Simulation summary

When N substituting for O (next to 3 Li and 3 Nb) in Li3NbO4 (I-43m) (1 in 16) is calculated with PBEsol+SOC, the net spin magnetization integrated over the cell is 0.999 μB, the maximum spin magnetic moment on a single atom is 0.456 μB and the max. abs. orbital moment on a single atom is 0.001 μB.